DFT results

Ca$_{2}$AuO$_{2}$Br (R$\bar{3}$m) by r2SCAN (remark: doubtful) -> hole conductivity effective mass (directional harmonic mean) 7.324 m₀
Y2FeNi (P4/mmm) by optB88-vdW -> density of states within about 0.4 eV of the Fermi energy 1.127 states/eV per atom, spin polarisation in the vicinity of the Fermi level -45.22 %, largest single-site spin moment (m$_{max}$) 2.020 μB
ScAgCuAl (F$\bar{4}$3m) by PET-MAD-S 1.6 (machine-learned potential) -> polycrystalline longitudinal sound velocity 4.811 km/s, polycrystalline transverse sound velocity 2.490 km/s, Debye temperature from elastic constants 327.4 K
TiAgIn (P6$_{3}$/mmc) by PBEsol -> stiffness matrix element C33 185.4 GPa, stiffness matrix element C44 41.51 GPa, orientationally averaged unscreened plasma frequency 3.903 eV, basal-plane Drude plasma energy ħω_p 2.368 eV, c-axis unscreened plasma energy 5.873 eV, orientationally averaged ρλ figure of merit 10.66 10⁻¹⁶ Ω m²
Ag2ZnBr4 (I-4) by HSE06 -> frequency of the lowest Γ-point optical mode (negative values denote imaginary frequencies) 28.78 cm⁻¹
BeZn2 (I4/mmm) by HSE06 -> formation enthalpy 0.19 eV atom⁻¹
Mo3Pb (Pm-3n) by r2SCAN -> density of states within about 0.2 eV of the Fermi energy 0.611 states/eV per atom
TiNiAg (I4mm) by HSE06 -> calculated E$_{gap}$ 0.00 eV
Cu2ZnSnS4 (I-42m), +0.75% uniaxial strain along [100] by r2SCAN -> c-axis lattice parameter 10.82 angstrom, density 4.596 g/cm^3, average nearest-neighbor distance 2.321 angstrom, shortest S–X distance (X in the first shell) 2.297 angstrom, longest S–X distance (X = first-shell neighbor) 2.441 angstrom, average transverse strain -0.293 % [experimental value: unstrained Cu2ZnSnS4 (kesterite, I-42m): a = 5.427, c = 10.848 Å (powder, X-ray diffraction), density 4.567 g/cm³ (powder, X-ray density, X-ray diffraction)]
Nb2HfC3 (Immm) by SOGGA -> density of states within about 0.2 eV of the Fermi energy 0.302 states/eV per atom
ZnSc$_{2}$ZrN$_{4}$ (I$\bar{4}$) by PBEsol0 -> calculated lowest direct band-gap energy E$_{dir}$ 4.612 eV
TiRhP (F$\bar{4}$3m) by LDA (remark: without LO-TO splitting) -> highest phonon wavenumber at q = 0 (without LO–TO splitting) 294 cm⁻¹